First-principles data

compound	space group	case	functional	remark	result
In5Al2N3As4	#160	phosphorus dopant on an arsenic site (site 4 of 4), 8.33% P	r2SCAN+D4	-	mean density of states in a window of roughly ±0.4 eV centred on E_F 0.069 states/eV per atom
V2Si2O7	#12	-	GAM	-	calculated largest energy gap near the Fermi level 0.938 eV; calculated energy of the lowest unoccupied state relative to the highest occupied state 0.000 eV
Ca2Ag	#139	lithium dopant on a silver site, 1 in 9	r²SCAN	-	mean density of states in a window of roughly ±0.4 eV centred on E_F 0.818 states/eV per atom
BiSbTe	Pnma	Sn substituting for Sb, 1 in 8	HSE	-	energy of substitution 0.57 eV
Ta2Pd4Ag2Hg	Cm	-	mBEEF	doubtful: it includes the strain energy of another functional's geometry	ΔH_f -0.15 eV atom⁻¹
NaBaScSi2O7	#11	neutral oxygen monovacancy (site 3 of 5), 24-atom cell, from the pure elements	WC	doubtful: it includes the strain energy of another functional's geometry	energy of formation 5.80 eV
YB6	Pm-3m	Te substituting for B, 1 in 24	SevenNet-0 (machine-learned potential)	-	energy of substitution 2.56 eV
Nb4W3Mo4(110) slab	#12	13.3 Å film	HISS	doubtful: it includes the strain energy of another functional's geometry	E_surf 3.46 J m⁻²
Zn3SeTe2(10-10) slab	#186	10.9 Å film	HSE12	-	electron affinity (EA) 3.35 eV
Cd2ZnSe3	#36	-	Stillinger-Weber (force field)	-	volume per atom 25.9 Å3/atom
ThPtAl	P-62m	(10-10) surface, 6.2 Å film	HSE	doubtful: it includes the strain energy of another functional's geometry	E_surf 1.65 J m⁻²
beta-Ti3Au	-	iridium dopant on a gold site, 1 in 8	LDA	-	mean density of states in a window of roughly ±0.4 eV centred on E_F 1.170 states/eV per atom